First-principles data

With DFT (r2SCAN), we obtain for TlCuZrS3 in Cmcm a total (electronic + ionic) dielectric constant of 41.9. With r2SCAN+rVV10, we obtain for LiCaN in Pnma a net magnetization of 0.00 μB/atom. With r2SCAN+rVV10, we obtain for Rb7Au3W2O8 in Cm a volume of 28.2 Å³ per atom. Calculations on WMoB2 in I41md with DFT (r2SCAN) yield a bulk modulus of 344 GPa, a shear modulus μ of 219 GPa and an E-modulus of 542 GPa. With DFT (r2SCAN), we obtain for AgPbTeI in P3m1 a formation enthalpy of -0.41 eV atom⁻¹. With DFT (r2SCAN), we obtain for Zr2N2Se in P-3m1 a volume of 15.4 Å³ per atom. Calculations on K3NbSe4 in Pnma with r2SCAN+rVV10 yield a D_calc of 3.43 g cm⁻³, an energy above the lowest-energy combination of other phases of -99 meV atom⁻¹ and a cohesive energy of 3.86 eV atom⁻¹. With DD-r2SCANH, we obtain for Na2TiO3 in C2/c a DD-r²SCANH Eg(min. direct) − Eg(fundamental) of 0.00 eV. With DFT (r2SCAN), we obtain for RaGaGeH in P3m1 a volume of 22.7 Å³ per atom. With r2SCAN+rVV10, we obtain for Cs2LiVCl6 in Fm-3m a formation enthalpy of -2.11 eV atom⁻¹. With r2SCAN, of the electrons alone, at long wavelengths, we obtain for rhombohedral K2Sn2O3 in R-3m a refractive index of 2.151 and an optical birefringence of 0.206. With DFT (r2SCAN), we obtain for LiMgNiGe in F-43m a calculated band gap of 0.00 eV. Calculations on Ba5Zr2O9 in P2/c (temperature: 300) with Boltzmann equation in r2SCAN yield an avg. lattice thermal conductivity (LTC) at 300 K with the r2SCAN meta-GGA of 1.34 W/m·K, a smallest principal value of the lattice thermal conductivity tensor at 300 K from the Boltzmann transport equation with r²SCAN of 1.08 W/m·K, a κL,max/κL,min at 300 K (r2SCAN, BTE) of 1.59, a r2SCAN BTE mode-averaged phonon linewidth normalized by frequency at 300 K of 6.3 % and a relative coherence contribution to the lattice thermal conductivity at 300 K (BTE, r2SCAN) of 36 %. Calculations on Rb2LiIrH6 in Fm-3m with the Bethe-Salpeter equation for an X-ray absorption spectrum (on r2SCAN's bands) yield a BSE absorption cross-section at the first Li K-edge peak of 19.14 Mb. Calculations on NaB2PO6 in P2_1 with DFT (r2SCAN) yield a net magnetization of 0.00 μB/atom. Calculations on Rb2PdH6 in Fm-3m with DFT (r2SCAN) yield a D_calc of 3.04 g cm⁻³, an energy above the lowest-energy combination of other phases of -18 meV atom⁻¹ and a cohesive energy of 2.46 eV atom⁻¹. With r2SCAN+rVV10, we obtain for Li2MoAgB4 in P-6m2 a formation enthalpy of -0.30 eV atom⁻¹. Calculations on Pt2BeSi3 in P-4m2 with DFT (r2SCAN) yield a phonon-limited resistivity at 300 K along the most conductive direction (r2SCAN) of 21.40 μΩ·cm, a r2SCAN electrical resistivity anisotropy ratio (max/min) of 1.27, a phonon-limited resistivity at 77 K from the Ziman formula (r2SCAN) of 3.82 μΩ·cm, a relative temperature coefficient of the electron-phonon resistivity, d(ln ρ)/dT, at 300 K of 0.37 % per K, a Drude mean free time of electrons at 300 K from the r2SCAN functional of 4.7 fs and an unscreened plasma frequency ωp from the r²SCAN functional of 6.71 eV. Calculations on Cs3BiF6 in Fm-3m with hybrid DFT (HSE06) yield a formation enthalpy of -2.66 eV atom⁻¹. Calculations on MoTeSe in P63mc with HSE06+D3 yield a calculated Eg^dir of 1.83 eV, a D_calc of 8.07 g cm⁻³ and an energy above the lowest-energy combination of other phases of 21 meV atom⁻¹. Calculations on La3Ni4Ga2 in C2/m with DFT (r2SCAN) yield a phonon-limited resistivity at 300 K along the most conductive direction (r2SCAN) of 68.16 μΩ·cm. With DFT (r2SCAN), we obtain for AlGeSe in R-3m (gap: own, wavelength: 589, thickness: 500) a calculated absorption onset offset E_onset − Eg of 0.58 eV, a calculated Kane energy EP of the lowest direct interband transition of 1.59 eV, a variation of the optical absorption onset with polarisation of 0.57 eV, an α(589 nm) of 1.57 per μm and a theoretical maximum solar cell efficiency for a film 500 nm thick of 20.2 %. Calculations on BaPO3 in P321 with hybrid DFT (HSE06) yield a calculated Eg^dir of 6.65 eV. With a fit to the RPA's screening (on r2SCAN's bands), we obtain for CaGa2Se2Br2 in P3m1 a screening wave vector of 1.17 Å⁻¹.